| Formula | Symmetry | Case | Functional | B$_0$ [GPa] |
|---|---|---|---|---|
| PdAu$_5$Zn$_4$ | Cmmm | lattice fixed to that of PdAu$_5$Cu$_4$ | PET-OMat-S (machine-learned potential) | 169 |